compound; functional; remark; result
P63/mmc C(0001) on P63/mmc MoTe2(0001); r2SCAN+rVV10; this method failed a lab check: work of separation; W_sep 0.344 J m⁻²
Fe3Si(110) deposited on Mg(0001); r2SCAN+rVV10; -; "W_sep 2.48 J m⁻²; shortest distance across the interface 2.59 Å; ΔΦ (Fe3Si relative to Mg) 0.946 eV"
Nb(100) deposited on NdOBr(001); r2SCAN+rVV10; this method failed a lab check: work of separation; W_sep 0.630 J m⁻²
SrHfO3(010) deposited on GaAs(100), fit 2; r2SCAN+rVV10; -; "W_sep 1.38 J m⁻²; shortest distance across the interface 1.88 Å; interfacial dipole energy -0.637 eV"
Fm-3m Pt(100) on I4/m Ti5Se4(110); r2SCAN+rVV10; -; "W_sep 2.64 J m⁻²; shortest distance across the interface 2.48 Å; ΔΦ (Pt relative to Ti5Se4) 2.19 eV"
monoclinic MoTe2(001) deposited on Cr2AlC(0001); r2SCAN+rVV10; -; "W_sep 2.00 J m⁻²; shortest distance across the interface 2.45 Å; ΔΦ (MoTe2 relative to Cr2AlC) 0.113 eV"
RbHoS2(10-14) deposited on hexagonal CdS(11-20), fit 4; r2SCAN+rVV10; -; "W_sep 0.470 J m⁻²; shortest distance across the interface 2.56 Å; interfacial dipole energy -0.940 eV"
I4/mmm Ca4P2O(001) on Ia-3 Lu2O3(100); r2SCAN+rVV10; -; "W_sep 1.91 J m⁻²; shortest distance across the interface 2.20 Å; interfacial dipole energy 1.68 eV"
Tl(10-10) deposited on Ta5Si3(211); r2SCAN+rVV10; -; "W_sep 1.87 J m⁻²; shortest distance across the interface 2.76 Å; ΔΦ (Tl relative to Ta5Si3) -0.792 eV"
I4/mcm Ta5Si3(101) on Pnma Sr2Sn(100); r2SCAN+rVV10; this method failed a lab check: work of separation; W_sep 1.79 J m⁻²
KAuO2(010) deposited on tetragonal BaTiO3(110); r2SCAN+rVV10; -; "W_sep 0.366 J m⁻²; shortest distance across the interface 2.52 Å; interfacial dipole energy -1.75 eV"
HoAs(100) deposited on SrIn2P2(0001); r2SCAN+rVV10; this method failed a lab check: work of separation; W_sep 1.17 J m⁻²
P4132 Ta3Al2C(100) on Fm-3m NdN(100); r2SCAN+rVV10; this method failed a lab check: work of separation; W_sep 2.67 J m⁻²
ZrGeTe4(010) deposited on CaTiO3(001); r2SCAN+rVV10; -; "W_sep 0.324 J m⁻²; shortest distance across the interface 3.05 Å; interfacial dipole energy -0.182 eV"
t-HfO2(101) deposited on CuAlS2(101), fit 3; r2SCAN+rVV10; -; "W_sep 1.27 J m⁻²; shortest distance across the interface 1.70 Å; interfacial dipole energy -1.40 eV"
Pm-3m ErMg(111) on I4/mmm WSi2(110); r2SCAN+rVV10; -; "W_sep 2.82 J m⁻²; shortest distance across the interface 2.49 Å; ΔΦ (ErMg relative to WSi2) -1.52 eV"